Relaxed structures from a DFT study of an O vacancy near the interface of amorphous SiO2 on β-Ga2O3(-201)

They can include metastable forms and reference structures, such as a clean host or a free molecule. Learned potentials proposed many of the starting structures, and made any amorphous part.

A reaction's end (Ga60HO155Si33, charge +1), relaxed in HSE06:
249
Lattice="10.5862 0 0 0.3246 10.5813 0 0 0 27.0751" pbc="T T T"
Ga 4.108 6.861 0.297
Ga 8.004 0.632 0.36
Ga 10.272 2.93 0.651
Ga 1.763 4.798 0.69
O 9.785 1.152 0.836
O 3.512 5.202 0.849
O 5.826 7.215 0.899
O 8.055 9.439 0.896
O 8.972 6.566 1.044
O 1.435 3.063 1.116
O 2.074 0.354 1.21
Ga 6.384 8.877 1.304
O 10.769 8.915 1.264
O 6.955 1.677 1.407
O 3.048 8.034 1.376
O 4.126 2.418 1.486
O 6.296 4.513 1.465
O 5.149 10.149 1.525
O 9.081 3.895 1.59
O 0.838 6.017 1.687
Ga 4.562 4.128 2.213
Ga 0.157 0.123 2.271
Ga 5.33 1.254 2.326
Ga 7.446 3.273 2.294
Ga 6.583 6.146 2.317
Ga 9.036 8.508 2.274
Ga 2.482 2.137 2.405
Ga 1.486 7.59 2.407
Ga 3.528 9.652 2.397
Ga 9.696 5.508 2.529
O 7.197 8.05 2.969
O 0.786 1.572 3.304
O 1.713 9.353 3.318
O 9.529 10.103 3.251
O 2.979 3.726 3.386
O 7.954 5.369 3.439
O 5.083 5.729 3.383
O 10.029 7.328 3.412
O 3.485 0.781 3.454
O 5.795 2.916 3.461
O 6.368 0.156 3.642
O 8.529 2.325 3.671
O 10.715 4.43 3.741
O 4.53 8.589 3.673
O 2.313 6.583 3.783
Ga 8.041 0.645 4.163
Ga 10.228 2.732 4.189
Ga 1.847 4.863 4.215
Ga 4.038 6.922 4.235
Ga 6.188 9.1 4.232
Ga 1.56 9.451 5.207
Ga 3.432 0.959 5.293
Ga 5.612 3.108 5.266
Ga 7.778 5.261 5.264
Ga 9.931 7.369 5.275
O 1.024 7.813 5.848
O 5.102 1.444 5.888
O 7.292 3.604 5.893
O 9.452 5.698 5.897
O 3.228 9.869 5.851
O 0.077 0.074 5.987
O 7.901 0.76 6.046
O 8.737 8.591 5.961
O 2.279 2.163 6.071
O 10.095 2.873 6.078
O 4.428 4.279 6.05
O 1.69 4.942 6.082
O 6.602 6.431 6.058
O 3.844 7.065 6.087
O 6.014 9.21 6.063
Ga 5.007 5.829 7.05
Ga 7.194 8.028 7.044
Ga 9.415 10.094 7.022
Ga 6.11 0.409 7.13
Ga 0.721 1.577 7.056
Ga 8.325 2.476 7.06
Ga 2.916 3.685 7.093
Ga 10.544 4.585 7.067
Ga 2.082 6.703 7.061
Ga 4.234 8.837 7.125
O 9.547 1.249 8.05
O 1.135 3.32 8.124
O 3.249 5.437 8.112
O 0.536 6.12 8.081
O 5.446 7.575 8.084
O 2.683 8.227 8.103
O 7.612 9.745 8.101
O 4.884 10.377 8.132
O 6.796 1.923 8.165
O 8.917 4.057 8.21
O 8.268 6.981 8.207
O 1.739 0.514 8.307
O 6 4.742 8.279
O 10.418 9.014 8.255
O 3.944 2.639 8.402
Ga 7.64 5.362 8.625
Ga 9.97 7.325 8.789
Ga 1.527 9.432 8.847
Ga 3.405 0.962 8.969
Ga 5.625 3.076 8.999
Ga 9.389 1.419 9.922
Ga 5.29 7.67 9.945
Ga 1.154 3.307 9.985
Ga 3.118 5.544 9.965
Ga 7.442 9.858 9.986
Ga 8.879 3.749 10.415
O 7.003 8.104 10.421
O 9.151 10.358 10.444
O 7.759 5.243 10.507
O 4.824 5.959 10.463
O 0.535 1.684 10.553
O 2.763 3.847 10.62
O 9.836 7.313 10.636
O 10.535 4.532 10.732
O 4.18 8.886 10.685
O 1.312 9.417 10.686
O 3.202 1.122 10.798
O 2.002 6.73 10.801
O 5.82 3.206 10.872
O 6.045 0.382 10.989
Ga 8.032 6.95 11.546
Ga 10.208 9.172 11.564
Ga 0.402 6.146 11.703
Ga 2.681 8.313 11.74
Ga 5.697 4.876 11.78
Ga 1.478 0.631 11.877
Ga 4.638 10.396 11.948
Ga 3.481 2.751 12.079
Ga 6.313 1.839 12.263
O 8.641 8.647 12.403
O 6.42 6.355 12.589
O 10.397 0.097 12.681
O 2.918 9.952 12.678
O 0.693 7.849 12.825
O 4.636 1.524 12.892
O 1.861 2.264 12.939
O 4.193 4.363 12.86
O 9.068 6.018 12.887
O 1.393 5.105 12.973
O 3.67 7.212 12.987
O 5.64 9.289 13.175
O 6.915 3.435 13.279
O 7.479 0.668 13.416
O 9.671 2.82 13.398
H 8.9 3.414 13.41
Ga 7.409 9.417 13.447
Ga 9.233 1.026 13.624
Ga 3.062 5.641 13.574
Ga 0.812 3.527 13.707
Ga 5.405 7.527 13.702
Si 8.436 6.53 14.331
Si 0.527 7.849 14.446
O 7.361 7.773 14.454
Si 6.934 3.813 14.872
O 1.632 6.815 15.028
O 0.839 9.347 14.968
O 7.816 5.179 15.053
O 9.744 7.224 15.051
O 0.667 4.174 15.405
O 4.831 7.177 15.398
O 9.323 0.499 15.556
O 7.643 2.527 15.613
O 5.481 3.975 15.577
O 3.089 5.104 15.638
Si 1.456 5.461 15.929
Si 0.545 10.402 16.131
O 1.194 1.088 16.328
O 3.223 2.762 16.436
Si 4.134 4.085 16.439
Si 8.092 1.254 16.47
Si 4.868 7.986 16.749
O 3.928 9.336 16.824
O 6.91 0.261 16.904
O 6.4 8.423 17.126
Si 2.155 1.962 17.34
O 0.909 5.898 17.351
O 0.431 9.543 17.46
O 8.94 1.648 17.76
O 4.402 4.563 17.96
O 4.262 7.127 18
Si 6.767 9.706 18.02
O 3.084 1.016 18.225
O 8.139 4.084 18.189
Si 3.828 10.056 18.285
O 1.305 2.89 18.353
Si 10.739 6.234 18.746
O 9.122 6.388 18.704
Si 4.853 5.884 18.827
O 6.46 6.036 18.783
O 5.378 10.05 18.827
Si 8.473 2.683 18.908
Si 0.973 9.175 18.954
O 8.002 9.459 19.036
Si 7.895 5.408 19.1
O 2.562 9.418 19.1
O 0.74 7.622 19.271
O 7.089 2.161 19.565
Si 0.636 3.416 19.747
O 0.536 5.023 19.721
O 9.738 2.785 19.892
O 10.544 10.058 19.86
O 4.306 5.897 20.342
Si 8.996 9.752 20.294
O 7.892 4.922 20.637
O 8.085 0.413 21.115
Si 6.933 1.527 21.062
O 1.436 3.052 21.067
O 5.476 0.869 21.261
O 9.103 8.519 21.329
O 3.309 10.28 21.719
Si 4.399 5.587 21.95
Si 7.295 4.327 22.028
O 7.315 2.708 22.087
Si 4.135 0.805 22.165
O 3.556 2.292 22.198
O 5.737 4.711 22.163
Si 2.356 3.335 22.36
O 3.041 4.795 22.354
O 0.888 8.788 22.545
Si 9.832 8.638 22.782
Si 2.166 9.777 22.822
O 4.529 6.875 22.92
O 8.265 4.908 23.167
O 1.201 0.588 23.294
O 9.278 9.988 23.502
O 9.335 7.324 23.582
O 4.574 0.487 23.682
O 1.471 3.099 23.718
O 3.07 9.186 24.016
Si 8.272 6.208 24.13
O 6.741 6.644 24.243
Si 0.921 1.723 24.383
Si 5.23 7.175 24.385
Si 4.407 9.885 24.645
O 9.927 1.604 24.71
O 5.527 8.754 24.673
Si 8.996 0.253 24.877
O 7.682 0.747 25.642
O 8.715 5.789 25.607
O 4.292 6.662 25.577
O 1.662 1.432 25.806
O 9.924 9.729 25.917
O 4.074 10.479 26.114
O 10.805 7.252 26.298
O 1.798 9.385 26.323
Si 2.253 0.178 26.656
O 10.714 4.658 26.716
Si 0.365 8.799 26.689
Si 9.784 6.058 26.762
